Task: estimate the r²SCAN result for SiGeO4 (space group C2221).
Answer: Hill shear modulus 30.49 GPa, Young's modulus E in the Hill approximation 56.89 GPa, highest Γ-point phonon frequency of the simulation cell 1118 cm^-1, energy of mixing ΔE_mix (reference states: SiO2 and GeO2, both in space group P41212) 13.19 meV atom⁻¹, Poisson's ratio from the Hill-averaged bulk and shear moduli -0.067 and v_L (polycrystal) 4.247 km s⁻¹

Task: estimate the LDA result for Ag1 In1 Mn1 Zn1 (space group P4mm) (uniaxial [110] strain of -1.5%).
Answer: N(E) within ~0.2 eV of E_F 0.508 states/eV per atom, Fermi velocity averaged over the Fermi surface 4.611 10⁵ m/s and largest local spin magnetic moment μ_spin 3.545 μB

Task: estimate the r²SCAN result for Al1 Au1 Ti1 (space group Cmcm).
Answer: N(E) within ~0.4 eV of E_F 0.768 states/eV per atom

Task: estimate the HSE result for Al1 In1 N4 Sc2 (space group C2/m) (uniaxial [100] strain of -2.4%).
Answer: theoretical direct gap E_g,dir 3.109 eV

Q: What does evGW0@PBEsol give for Al7 As6 N1 (space group R3)?
A: The theoretical direct gap E_g,dir is 2.130 eV.

Q: What does r²SCAN give for Br6 K1 Na1 Pb2 (space group R3) (uniaxial [1-100] strain of +1.6%)?
A: The mean ε_trans is -0.646 %.

Q: What does MACE-MPA-0 (machine-learned potential) give for Ca1 Cu4 Tl1 (space group F-43m)?
A: The ΔH_f is -0.09 eV per atom.

Task: estimate the TASK result for O4 Pt1 Sn1 (space group Cmmm).
Answer: CBM effective mass 0.29 mₑ

Q: What does r²SCAN give for H1 K1 S1 (space group P1)?
A: The volume per atom is 21.5 Å³/atom.

Task: estimate the LDA result for Hf3 N4 Nb1 (space group P-6m2).
Answer: ΔH_f -1.96 eV per atom

Task: estimate the r²SCAN result for Ag6 In1 Sn1 (space group Fm-3m).
Answer: electron-phonon resistivity at 300 K 8.0 μΩ cm

Q: What does GGA-PBEsol give for As1 Ga3 N3 Sb1 (space group P3m1) (in the unit cell of Ga3AlN3As) (remark: doubtful: this method may have relaxed the cell to another structure than the given one)?
A: The lowest ω_opt(Γ) (< 0 if imaginary) is -33.35 cm^-1.